crystal  space group  case  method  result
rhombohedral Fe3SnGe  R-3m, no. 166  -  PBEsol+DMFT  largest persistent d-electron local moment in the paramagnet 1.389 μ_B; largest instantaneous d-shell moment m_inst 2.126 μ_B; mass enhancement factor 3.378
Ga2SiSe  I-42d  (110) surface, 4.0 Å film  r2SCAN+rVV10  specific surface energy 0.69 J m-2